Computed values

- loss of I⁻ from gaseous TaCl<sub>4</sub>I⁻ to give TaCl<sub>4</sub>: ωB97M-V//ωB97X-D3(BJ) (remark: not checked against measurements) energy change on dissociation at 0 K 1.92 eV
- GaInO<sub>4</sub>Zn in R3m, Li<sub>i</sub>, ordered model, q = +1: DFT-PBEsol nearest-neighbor Li–O distance 1.97 angstrom, Li–O stretching force constant for the nearest O atom 1.3 eV/Å², distance from Li to each of its 2nd to 3rd closest O neighbors 1.99 angstrom, Li–O stretching force constant for the 2nd to 3rd nearest O atoms 1.1 eV/Å², nearest-neighbor Li–Zn distance (3 Zn atoms) 2.40 angstrom, longitudinal force constant Φ<sub>L</sub>(Li–Zn) for the 3 Zn atoms nearest to Li 2.8 eV/Å²
- Si, Tc<sub>Si</sub>, charge 0, spin 1/2, about D2d symmetry, nucleus: Si with 3 Si at 2.36 Å and 1 Tc at 2.37 Å, 2.37 Å from the atom with the most spin, mean of 4 alike: PBEsol on HSE06 geometries (remark: another electronic state than HSE06's; not a gapped ground state in this method; the isotropic part lacks core polarization) isotropic part of the ²⁹Si hyperfine tensor 0.19 MHz, axial component b of the ²⁹Si hyperfine tensor (A∥ = a + 2b) 0.16 MHz
- the reaction CH3O* → HCHO* + H* on Ru(10-15): optB88-vdW//rev-vdW-DF2 (remark: not checked against measurements) reaction energy with each species adsorbed separately -0.02 eV
- InAs in F-43m, coherent twin boundary on (111), a rotation twin, under 2% tensile biaxial strain in the plane: HSE06 on r²SCAN geometries (remark: not checked against measurements; the cell has little or no gap) planar fault energy 16.1 mJ/m²
- Ge-Ge bond cleavage in GeH<sub>2</sub>(GeH<sub>3</sub>)-GeH<sub>3</sub> (a cluster model of germanium) by OH⁻ in aqueous solution, reactants plus 3 explicit H2O, etchant conc. 1 M, direct non-adduct route: LC-ωPBE-D3(BJ)/SMD//B3LYP-D4 (remark: this method missed its lab check) complexation free energy at 25 °C (reactant complex minus separated reactants) 33.4 kJ mol⁻¹, Gibbs free energy of the intermediate (bond cleaved, new group on the central atom) relative to the separated reactants at 25 °C 102.3 kJ mol⁻¹, TS2 free energy referenced to the free reactants (H-transfer step, T = 25 °C) 120.1 kJ mol⁻¹, ΔG of the product complex vs. separated reactants (25 °C) 38.2 kJ mol⁻¹
- amorphous In-Ga-Zn oxide (In:Ga:Zn = 3:1:1), Ga atom (bonded to 4 O; 3.59 Å from the defect) at an O vacancy holding one H (charge +1; as H on metal; the missing O was bonded to 3 In; nearest metals In at 2.0 Å, In at 2.1 Å, In at 2.2 Å, In at 3.2 Å and Ga at 3.6 Å): HSE06 on r²SCAN geometries (remark: such values missed their lab check; a learned potential made the glass) ⁷¹Ga quadrupole coupling constant (C_Q) -18.9 MHz
- acetylacetone (enol) adsorbed on bare Rh(111), coverage 1.01 per nm², intact: rev-vdW-DF2 shortest adsorbate–surface C–Rh distance 2.14 angstrom
- amorphous HfO2 with 6.7 OH per nm², C atom (bonded to 3 H and C; one of 3 alike) of intact adsorbed GaEt3, coverage 0.84 per nm²: r²SCAN ΔSCF on r²SCAN+rVV10 geometries (remark: not checked against measurements; one small patch, and a learned potential made the glass) C 1s chemical shift ΔE<sub>b</sub> against C with 3 H and one C as neighbours in triethylgallium vapour -1.51 eV, initial-state part of the C 1s shift (relative to C bonded to 3 H and C in gaseous GaEt3) -0.47 eV, final-state (screening) part of the C 1s shift (relative to C bonded to 3 H and C in gaseous GaEt3) -1.04 eV
- substitutional Cl at the O site in a-InGaZnO with In:Ga:Zn = 2:1:2, O site originally coordinated by Ga (1.80 Å), Zn (1.96 Å) and In (2.10 Å): HSE06 (relaxed in HSE06) (remark: a learned potential made the glass; not checked against measurements; one site in one model) reaction energy for filling the oxygen vacancy with ½Cl<sub>2</sub> (charge state 0 → +1, Fermi level at the CBM, negative if favorable) -1.26 eV, reaction energy for filling the oxygen vacancy with ½Cl<sub>2</sub> (charge state +2 → +1, Fermi level at the CBM, negative if favorable) -1.81 eV
- dried amorphous SiO2, with strained, exposed Si and 1.4 free OH per nm², C atom (bonded to 2 H and 2 C) of intact adsorbed EtCOOH, coverage 0.69 per nm²: PBEsol ΔSCF on r²SCAN+rVV10 geometries (remark: not checked against measurements; one small patch, and a learned potential made the glass; the surface is metastable, as it has a lower form; at best metastable, as a reacted form is lower) core-level C 1s binding-energy shift (relative to C bonded to 2 H and 2 C in gaseous EtCOOH) 0.55 eV
- gaseous SiMe2(OEt)⁺, singlet, cation of: ethoxodimethylsilicon: ωB97X-D3(BJ) zero-point energy 3.961 eV
- W_In defect near the interface between amorphous HfO<sub>2</sub> and the amorphous In<sub>3</sub>GaZn<sub>2</sub>O<sub>8</sub> beneath it, depth in a-In<sub>3</sub>GaZn<sub>2</sub>O<sub>8</sub> = 3.0 Å, relative to interface 1: DFT-r2SCAN (remark: one site in one model; one charge is only metastable; the glass itself may hold the carrier; the same calculation in HSE06 missed its lab check) (+3/+2) charge transition level above the a-In<sub>3</sub>GaZn<sub>2</sub>O<sub>8</sub> VBM 1.26 eV
- bare Mo(110), MoCl5 adsorbed on a full inhibitor layer of pentanenitrile (bound by BuCN → C5H8N* + ½ H2; 2.6 per nm²), 1.54 nm² cell, gas at 10 Pa: transition-state theory on rev-vdW-DF2//r²SCAN+rVV10 (remark: not checked against measurements; with estimated vibrations) log10(equilibrium coverage) of the molecularly adsorbed species at 400 °C, as a fraction of sites and with reactions neglected -2.2
- fluorine-doped silicate glass (SiOF) with 7 at% F (Si<sub>36</sub>F<sub>8</sub>O<sub>68</sub> supercell), reaction Si-F + HBr → Si-Br + HF of one molecule with one Si-F bond, at one 1.58 Å bond picked as typical, with the attacked Si bonded to F at 1.58, O at 1.60, O at 1.62 and O at 1.62 Å, and the leaving F to 1 Si, with the molecule beside it, before it reacts: r²SCAN+rVV10 (remark: the glass is a bond-switching model) QTAIM charge of the attacked Si center 3.28 e, Bader charge on the leaving F atom -0.85 e, net atomic charge of the molecule's Br from Bader analysis -0.12 e, net Bader charge on the transferring H 0.15 e
- hydrogen interstitial (H_i) in amorphous In-Zn oxide with In:Zn = 1:1, 162-atom model no. 2: DFT-r2SCAN (remark: a learned potential made the glass; not checked against measurements; the RPA puts such levels lower in energy; the trap may ionise in a larger cell) energy separation E<sub>C</sub> − E<sub>T</sub> for the +1/-1 transition between the lowest-energy sites of the two charge states -0.81 eV